Calculated properties

## bare (110) face of tungsten, reaction MoCl5 → MoCl4* + Cl* at a full inhibitor layer of 1,2,4-triazole (bound by triazole → C2H3N3*; 2.7 per nm²), 1.48 nm² periodic slab model
r²SCAN+rVV10 results
remark: an unconfirmed saddle; the inhibitors move aside, over an unknown barrier
Bader charge of the reacting Mo atom at the transition state: 1.18 e
Bader charge of the reacting Cl atom at the transition state: -0.62 e

## amorphous Ga-Zn oxide (Ga:Zn = 1:1), Zn atom (neighbours O at 1.98, 2.00, 2.05 and 2.16 Å; H at 1.76 Å; nearest metal Ga at 3.05 Å; 1.76 Å from the defect) at interstitial H (charge 0; as H on metal; nearest metals Zn at 1.8 Å, Ga at 2.6 Å, Ga at 2.7 Å, Ga at 2.8 Å and Ga at 2.9 Å)
LAK on r²SCAN geometries results
remark: a learned potential made the glass; the isotropic part lacks core polarization; this form is never the stable one in HSE06
isotropic ⁶⁷Zn hyperfine coupling: -12.6 MHz
principal ⁶⁷Zn hyperfine value (smallest in size): 7.0 MHz
principal ⁶⁷Zn hyperfine value (middle in size): -14.7 MHz
principal ⁶⁷Zn hyperfine value (largest in size): -30.0 MHz

## tetragonal (P42/nmc) HfO2 with Y on 6.25% of the cation sites and compensating vacancies on 1.56% of the O sites, clamped to the polar phase's (001) plane at 0% biaxial strain, in its own lowest orientation, one quasi-random Hf30Y2O63 cell
r²SCAN+rVV10 results
remark: the tetragonal cell is distorted, and is tetragonal only on average
volume per cation site: 33.52 Å³
mean in-plane stress (positive if tensile): 0.4 GPa

## monoclinic B4C in Cm, H_C, lattice site of multiplicity 2 and Wyckoff letter a, bonded to 4 B, bond lengths averaging 1.56 Å
r²SCAN with HSE06 band edges results
remark: the host's gap may be too narrow; this method missed its lab check
transition level above valence band (+1/0): 0.43 eV
transition level below conduction band (+1/0): 3.36 eV
transition level above valence band (0/-1): 1.10 eV
transition level below conduction band (0/-1): 2.69 eV

## CHC adsorbed on Ir(211), periodic surface cell of 1.09 square nanometres
optB88-vdW//rev-vdW-DF2 results
mean formation energy per adsorbate (8.2 per nm², against CH4(g) and H2(g)): 2.69 eV
mean formation energy per adsorbate (9.1 per nm², against CH4(g) and H2(g)): 2.82 eV

## Si at the Σ5 (001) twist grain boundary in bcc Mo, one solute atom per 0.99 nm²
DFT-r2SCAN results
remark: not checked against measurements
free-surface segregation energy from a substitutional site in bulk Mo (negative if bound) (solute at its most stable site on either fracture surface): -1.87 eV

## freestanding (011)-oriented monoclinic Hf0.5Zr0.5O2 (P21/c) thin film with a thickness of 8 cation layers, bare, with alternating planes of hafnium and zirconium
r²SCAN+rVV10 results
remark: not checked against measurements
mean cation Bader charge in cation layer 1 (counted from the surface, mean of both faces): 2.59 e
mean cation Bader charge in cation layer 2 (counted from the surface, mean of both faces): 2.65 e
mean cation Bader charge in cation layer 3 (counted from the surface, mean of both faces): 2.66 e
mean cation Bader charge in cation layer 4 (counted from the surface, mean of both faces): 2.66 e

## a-InGaZnO4 (cooling rate 3 K/ps), O atom (bonded to 2 In and 2 Ga at 1.85 to 2.45 Å), melt-quench model no. 1, without defects
LAK on r²SCAN geometries results
remark: such values missed their lab check; a learned potential made the glass
quadrupole coupling C_Q of ¹⁷O: 3.24 MHz

## gaseous RuOBr2⁻, doublet, anion of: dibromooxoruthenium
B2GP-PLYP-D3(BJ)//ωB97X-D3(BJ) results
electronic energy of the quartet relative to the doublet: 0.27 eV

## surface reaction MoOCl3(ads) → MoOCl2(ads) + Cl(ads) on the Mo/N-terminated (001) plane of β-Mo2N
r²SCAN+rVV10//rev-vdW-DF2 results
remark: this method puts whole depositions too far uphill
reaction energy (each species adsorbed separately): 0.20 eV

## amorphous Ta2O5 with a surface OH density of 4.7 nm⁻², reaction O-H* + HfCl4 → O-HfCl3* + HCl (first ligand exchange), computational cell spanning 1.27 nm^2
r²SCAN+rVV10 results
remark: not checked against measurements; one patch of a glass that a learned potential made
adsorption energy before reaction (negative if bound): -2.26 eV
reaction energy (from the separated reactants to the separated products, at the best site found): -1.65 eV
reaction energy (from the separated reactants to the adsorbed products, before desorption): -1.81 eV

## F-terminated Si(111) (one F per surface Si atom), etch step (*Si)SiF3 + HCl(g) → *SiH + SiClF3(g) (HCl breaking the last Si-Si back bond; once the site has reacted with 2 F2), lateral cell size: 1.15 nm²
rev-vdW-DF2//r²SCAN+rVV10 results
remark: not checked against measurements; a better way to the gas may need less; an adsorbed atom starts beneath the surface; may include the relief of strain in an etched pit; other bonds change too; the product probably lies well above its usual form
desorption energy of the gaseous product: 0.37 eV

## an extra Co atom in amorphous Si2N2O, charge -1, Fermi level at mid-gap, mean over cells' lowest sites
HSE06 on r²SCAN geometries results
remark: not checked against measurements; a learned potential made the glass; the guest binds to a flaw of the glass in some cells; the glass settled further in some cells
solution energy (against a free Co atom): -0.94 eV

## aqueous cleavage of the Si-Si bond of SiH2(OH)-SiH2CH3 (a cluster model of carbon-doped silicon) by F⁻, associative alternative to the lowest reaction path identified, at 1 M etchant with 3 more explicit waters
DLPNO-CCSD(T)/CBS//B3LYP-D4 plus ωB97M-V/SMD solvation results
remark: this method missed its lab check; rough, as a constrained structure stands in for a saddle
Gibbs energy barrier at 25 °C (largest rise from the reactants or any minimum reached first): 92.1 kJ/mol

## C in Fd-3m, in compression along [100], other stresses relaxed
RPBE results
true compressive stress (at 24% compressive strain): 204.1 GPa
true compressive stress (at 26% compressive strain): 206.9 GPa
true compressive stress (at 28% compressive strain): 207.2 GPa
true compressive stress (at 30% compressive strain): 203.2 GPa

## zincblende ZnSe, Ti_i
DD-RSH-CAM results
remark: a lower state may be missing; less sure for a partly filled d or f shell; this method missed its lab check
transition level above valence band (+2/+1): 2.10 eV
transition level below conduction band (+2/+1): 0.98 eV

## gas-phase reaction GaMe3(OH2) → GaMe3 + H2O
r²SCAN-D4//PBE0-D3(BJ) results
remark: this method missed its lab check
bond dissociation enthalpy at 298 K: 41.2 kJ/mol

## cleavage of hydrogen from surface-bound SiHCl2, with SiCl2 and H both staying adsorbed, on tetragonal WSi2(112) terminated by silicon
rev-vdW-DF2 results
remark: this method missed its lab check
activation barrier from the adsorbed reactant: 0.55 eV

## tetragonal (P42/nmc) Hf0.5Zr0.5O2 with Ce on 6.25% of the cation sites, clamped to the polar phase's (111) plane at -1% biaxial strain, in its own lowest orientation, one quasi-random Hf15Zr15Ce2O64 cell
DFT (LDA) results
remark: the same calculation in r2SCAN+rVV10 missed its lab check; functionals disagree widely
mean static permittivity (at fixed strain): 46.3
static permittivity normal to the film (at fixed strain, with its fourfold axis at about 55° to the film's normal): 57.9
lowest principal static permittivity (at fixed strain): 21.2
middle principal static permittivity (at fixed strain): 42.3
highest principal static permittivity (at fixed strain): 75.4

## SiBr3I on the Si-terminated (021) facet of TiSi2 in the C49 structure (axis convention a < c < b)
optB88-vdW//rev-vdW-DF2 results
remark: the same calculation in rev-vdW-DF2 missed its lab check on binding energies
harmonic free energy of adsorption at 10 Pa (200 °C): 0.60 eV
harmonic free energy of adsorption at 10 Pa (300 °C): 0.86 eV
harmonic free energy of adsorption at 10 Pa (400 °C): 1.11 eV

## a-In-Zn-O (cation ratio In:Zn = 1:2), O atom (bonded to 1 In and 3 Zn; 3.21 Å from the defect) at an O vacancy holding one H (charge +1; as H on metal; the missing O was bonded to 1 In and 2 Zn; nearest metals Zn at 1.9 Å, In at 2.0 Å, Zn at 2.0 Å, In at 3.2 Å and Zn at 3.3 Å)
HSE06 on r²SCAN geometries results
remark: such values missed their lab check; a learned potential made the glass
quadrupole coupling C_Q of ¹⁷O: -2.52 MHz

## missing oxygen atom in amorphous In-Ga oxide with an In-to-Ga atomic ratio of 1:2, sample #1 (180 atoms), Fermi level at the CBM, relative to ½O2
DFT-r2SCAN results
remark: a learned potential made the glass; not checked against measurements; corrected for the glass's own relaxation
formation energy at the most stable site (charge +2): 2.13 eV

## a-In-Ga-O (cation ratio In:Ga = 3:1), O atom (bonded to 4 In at 2.10 to 2.43 Å), melt-quench model no. 1, without defects
HSE06 on r²SCAN geometries results
remark: such values missed their lab check; a learned potential made the glass; the sign means little, as η is near 1
quadrupole coupling C_Q of ¹⁷O: 3.17 MHz

## gaseous RuF3Cl, name: chlorotrifluororuthenium
PBE0-D3(BJ)//ωB97X-D3(BJ) results
remark: not checked against measurements
anion vertical detachment energy: 4.48 eV

## bare (0001) face of ruthenium, (tert-butylimido)tris(dimethylamido)tantalum adsorbed on a full inhibitor layer of aniline (bound by aniline → C6H6N* + ½ H2; 1.9 per nm²), 1.57 nm² surface unit cell, gas-phase pressure of 10 Pa
transition-state theory on optB88-vdW//r²SCAN+rVV10 results
remark: not checked against measurements; with estimated vibrations
log10 of the equilibrium fractional coverage by the intact molecule, ignoring reactions (250 °C): -4.6

## wurtzite AlN in P63mc, Au on Al's site, in the growth that favours it most, with chemical potentials relative to the elements of 0 eV for Au and -2.23 eV for Al
r²SCAN with HSE06 band edges results
remark: the defect may not keep this charge in a larger cell; an unsure finite-size correction; not checked against measurements
formation energy with Fermi level at valence band top (charge +3): 5.24 eV

## bimolecular gas-phase exchange Ir(CH2CHCH2)(CO)3 + BH3 → IrH(CO)3 + BH2CH2CHCH2
ωB97M-V//ωB97X-D3(BJ) results
remark: not checked against measurements
reaction enthalpy at 298 K: -6.9 kJ/mol
Gibbs energy of reaction at 100 °C and 1 bar: -24.7 kJ/mol
Gibbs energy of reaction at 200 °C and 1 bar: -29.8 kJ/mol
Gibbs energy of reaction at 300 °C and 1 bar: -34.9 kJ/mol
Gibbs energy of reaction at 400 °C and 1 bar: -40.0 kJ/mol

## amorphous multicomponent oxide with In, Ga and Zn cations in a mole ratio of 3:1:1, O atom (bonded to 2 In and 2 Zn; 2.70 Å from the defect) at an O vacancy (charge +2; the missing O was bonded to 2 In and 1 Zn; nearest metals In at 2.6 Å, In at 2.6 Å, Zn at 2.9 Å, Ga at 3.1 Å and In at 3.5 Å)
DFT-r2SCAN results
remark: such values missed their lab check; a learned potential made the glass; includes a lasting rearrangement of the glass
quadrupole coupling C_Q of ¹⁷O: 3.04 MHz
field-gradient asymmetry η: 0.19

## zincblende BN, S_N, q = +1, defect density 1×10²⁰ cm⁻³, RTA at 300 K, without phonon-carrier scattering
HSE06 (partly with r²SCAN force constants) + T-matrix and Boltzmann transport results
remark: the same calculation in r2SCAN missed its lab check on dopants that give free carriers; the defect's scattering is probably a little low
phonon frequency (below which 50% of the heat is carried): 7.5 THz
phonon mean free path (below which 50% of the heat is carried): 470 nm

## 3C-SiC in F-43m, Fe on C's site, charge +2, 2 unpaired electrons, Fe relaxed off the site, like an interstitial beside a vacancy
PBEsol (partly with r²SCAN force constants) + T-matrix results
remark: not checked against measurements; the defect's scattering is probably a little low; a weak resonance can come from the cell's size; leaves out scattering by the defect's spin or reorientation; from a small supercell, whose images affect the defect strongly; rough, as it relaxed to another structure than r2SCAN's; that move may be an artifact of one k-point; rough, as its distortion may be an artifact of one k-point; sensitive to a small gap between the defect's levels
resonant phonon-scattering frequency: 3.6 THz

## hydroxylated (0001) surface of α-Al2O3 with a bridging OH density of 15.3 nm⁻², N atom (in C4H12NSi; bonded to 2 C and Si; accepting an H bond from O) of the adsorbed product of the step O-H* + SiMe2(NMe2)2 → O-SiMe2(NMe2)* + HNMe2, surface coverage 0.73 nm⁻²
r²SCAN on r²SCAN+rVV10 geometries results
remark: the product may have lower forms
Bader charge of N (ground state): -1.54 e
Bader charge of N (with the core hole, counting its charge): -1.33 e
adsorbate's gain of Bader electrons with the core hole (which overstates the charge transfer): 0.13

## Σ67 (337)[1-10] symmetric tilt grain boundary in rock-salt ZrN
DFT-r2SCAN results
remark: a lower structure may exist; may depend on the cell's size
radius of the largest interstitial hole, to the nearest nucleus: 2.17 Å